Calculations on the reaction AlH2(CH3)* → AlH(CH3)* + H* on Al/Ru-terminated RuAl(110) with harmonic transition-state theory on RPBE//rev-vdW-DF2 yield a log₁₀ of the surface reaction probability per collision from the gas phase at 300 °C of 0.0.

With HSE06-D3(BJ)//r²SCAN+rVV10, we obtain for the etch step (*Ge)3GeBr + HF(g) → (*Ge)2GeBrF + *GeH (HF breaking the Ge-Ge back bond) on Ge(111) capped by a monolayer of H, one on each topmost Ge (surface area of 1.25 nm² per cell) (remark: not checked against measurements) a ΔE_ads before reaction (negative if bound) of -0.27 eV and a ΔE from the separated reactants to the product of 0.81 eV.